First-principles data

Within HISS, Si2H2Cl4 [P2_1/c] (at 1 GPa) is found to have a theoretical direct band gap of 6.416 eV.
Within MACE-MPA-0 (machine-learned potential), LuOH [F-43m] is found to have an arithmetic mean of the Voigt and Reuss shear moduli of 82.81 GPa, a Young's modulus E in the Hill approximation of 206.6 GPa, a stiffness matrix element C11 of 274.7 GPa, a stiffness matrix element C12 of 67.14 GPa, a stiffness matrix element C44 of 71.17 GPa and a Poisson's ratio ν_H in the Hill approximation of 0.247.
NiRhVTa5 [P1] (ordered, space group P1, 58% unlike pairs) was studied in PET-OMat-S (machine-learned potential), where its polycrystalline shear wave velocity equals 2.488 km s⁻¹ and its θ_D^el equals 327.0 K.
WNb5C3N3 [P3m1] (-2.25% biaxial (10-10) strain at constant perpendicular cell length) was studied in r²SCAN, where its average nearest-neighbor distance equals 2.175 Å, its minimum distance from W to its nearest neighbors equals 2.143 Å and its maximum first-shell W–neighbour separation r_max equals 2.195 Å.